First-principles data

Si$_{2}$H$_{6}$/Si(100)-p(2×2), clean surface with buckled dimers, coverage 0.85 per nm², intact
functional: HSE06-D3//r²SCAN+rVV10
remark: the same calculation in r2SCAN+rVV10 missed its lab check; at best metastable, as a reacted form is lower in r2SCAN+rVV10
energy of adsorption, negative when adsorption is favorable: -0.84 eV

Sn(NMe2)4 adsorbed on AlN(0001), with NH2 on three in four of the top Al atoms and NH3 on the rest, coverage 1.00 per nm², intact
functional: r²SCAN+rVV10
remark: not checked against measurements; the slab has an unscreened polarization field
energy of adsorption, negative when adsorption is favorable: -0.75 eV

Al(C2H5)F2 adsorbed on Al/Ir-terminated IrAl(110)
functional: rev-vdW-DF2
remark: this method missed its lab check
E$_{ad}$ (negative = bound): -2.12 eV
formation energy referenced to solid Al and gas-phase CH$_{4}$, HF and H$_{2}$: -3.38 eV

HCl/α-Al$_{2}$O$_{3}$(0001) adsorption system, fluorinated surface with 15.3 bridging fluorine atoms/nm², coverage 0.73 per nm², intact
functional: ωB97M-V//r²SCAN+rVV10
remark: not checked against measurements
energy of adsorption, negative when adsorption is favorable: -0.15 eV

Hf(NMe2)4 adsorbed on fluorinated monoclinic HfO2(001), with 7.6 bridging F per nm², coverage 0.95 per nm², intact
functional: RPBE-D3//r²SCAN+rVV10
remark: not checked against measurements; one of several forms of this termination; the surface is metastable, as it has a lower form
energy of adsorption, negative when adsorption is favorable: -2.67 eV

HfBr$_{4}$ on amorphous SiO$_{2}$ bearing 4.1 nm⁻² F, coverage 0.69 per nm², intact
functional: ωB97M-V//r²SCAN+rVV10
remark: not checked against measurements; one small patch, and a learned potential made the glass; the surface is metastable, as it has a lower form
energy of adsorption, negative when adsorption is favorable: -0.64 eV

adsorbed SiH$_{4}$ on a bare β-Si$_{3}$N$_{4}$ (0001) surface, coverage 0.67 per nm², intact
functional: HSE06-D3//r²SCAN+rVV10
remark: not checked against measurements; the surface is metastable, as it has a lower form; at best metastable, as a reacted form is lower in r2SCAN+rVV10
energy of adsorption, negative when adsorption is favorable: -1.09 eV

SiPh(OMe)3 adsorbed on Si0.5Ge0.5(100)-(2×1), with one H on each dimer atom, coverage 0.41 per nm², intact
functional: rev-vdW-DF2//r²SCAN+rVV10
remark: not checked against measurements; one random arrangement of the alloy
energy of adsorption, negative when adsorption is favorable: -0.49 eV

O2 adsorbed on fluorinated anatase TiO2(101), with 5.2 terminal F and 5.2 bridging F per nm², coverage 0.86 per nm², intact
functional: rev-vdW-DF2//r²SCAN+rVV10
remark: not checked against measurements
energy of adsorption, negative when adsorption is favorable: -0.09 eV

W(NtBu)2(NMe2)2 adsorbed on bare Ge(100), with buckled dimers (p(2×2)), coverage 0.39 per nm², intact
functional: RPBE-D3//r²SCAN+rVV10
remark: the same calculation in r2SCAN+rVV10 missed its lab check
energy of adsorption, negative when adsorption is favorable: -1.65 eV

SiH2(NEt2)2 adsorbed on bare TiN(100), coverage 0.56 per nm², intact
functional: vdW-DF2
remark: the same calculation in r2SCAN+rVV10 missed its lab check
energy of adsorption, negative when adsorption is favorable: -1.40 eV

HCl on the mixed silicon/titanium-terminated Ti$_{5}$Si$_{3}$ (0001) surface
functional: optB88-vdW//rev-vdW-DF2
remark: the same calculation in rev-vdW-DF2 missed its lab check; the program warned about an electronic state
E$_{ad}$ (negative = bound): -0.49 eV